First-principles data

Task: estimate the r2SCAN on r2SCAN+rVV10 geometries result for a slab model of the monoclinic HfO$_{2}$ (001) surface (P21/c, free-standing, 6 cation layers) (1 Zr (on Hf) per 53 Å² 2×1 cell, clean faces, dopants in the first cation layer) (remark: not checked against measurements).
Answer: solution energy (taking up monoclinic ZrO2 and giving off monoclinic HfO2) -0.176 eV per Zr and change in E$_{vac}$(dopant side) − E$_{vac}$(far side) due to doping -0.07 eV